DFT results

Formula & Symmetry & Case & Functional & Result \\
\hline
Zr3CN2 & P-3m1 & +2.25% uniaxial strain along [1-100] & MACE-MPA-0 (machine-learned potential) & E_strained − E_unstrained 7.425 meV per atom; stress along the uniaxial loading direction (positive for tension) 8.330 GPa \\
zinc-blende SiGe & - & -0.75% biaxial strain in the (001) plane & r2SCAN meta-GGA & E_strained − E_unstrained 1.344 meV per atom; mean in-plane normal stress in the tension-positive convention -1.265 GPa \\
tetragonal WMoPb2O8 & I-4 & -1% uniaxial strain along [110] & DFT (PBE) & E_strained − E_unstrained 0.389 meV per atom; stress along the uniaxial loading direction (positive for tension) -0.798 GPa \\
tetragonal AgO (silver(I,III) oxide) & P4_2/mmc & +1.6% biaxial strain in the (001) plane, other dimensions held & PET-OMAD-S (machine-learned potential) & E_strained − E_unstrained 4.728 meV per atom; mean in-plane normal stress in the tension-positive convention 3.233 GPa \\